First-principles data

Crystal	Case	Functional	Remark	Result
a-HfSiO₄	reaction Si-O + H2S → Si-SH + H-O of one molecule with one Si-O bond, at one 1.61 Å bond picked for a low transition state and for a low product, with the attacked Si bonded to 4 O, and the leaving O to 1 Si and 1 Hf at an angle of 137° to the bond, in the product	r2SCAN+rVV10	a learned potential made the glass; other bonds change too; the attacked bond doesn't fully break	Si–O distance for the scissile bond (attacked to departing atom) 1.79 angstrom; internuclear distance r between the attacked silicon and the sulfur of the attacking molecule 2.45 angstrom; interatomic distance between the reacting molecule's S and the migrating H 2.61 angstrom; leaving O–transferred H separation 0.98 angstrom
fluorosilicate glass (SiOF) with 7% F (modelled as Si36F8O68)	reaction Si-O + HBr → Si-Br + H-O of one molecule with one Si-O bond, at one 1.59 Å bond picked as typical, with the attacked Si bonded to 1 F and 3 O, and the leaving O to 2 Si at an angle of 153° to the bond, with the molecule beside it, before it reacts	r2SCAN+rVV10	the glass is a bond-switching model	Si–O distance for the scissile bond (attacked to departing atom) 1.60 angstrom; internuclear distance r between the attacked silicon and the bromine of the attacking molecule 3.97 angstrom; interatomic distance between the reacting molecule's Br and the migrating H 1.43 angstrom; leaving O–transferred H separation 3.03 angstrom